AMSET (r2SCAN's bands fitted to HSE06's, with spin-orbit coupling) run on HgTe5Zn4 (space group I-4), temperature: 300, bands: hse06, carriers: electrons, doping: 19 finished: n-type Seebeck coefficient S (10¹⁹ cm⁻³, 300 K, AMSET) = -79 μV/K
r2SCAN+rVV10 run on Sc2Pt2Sn (space group P4/mbm) finished: computed band-gap energy = 0.00 eV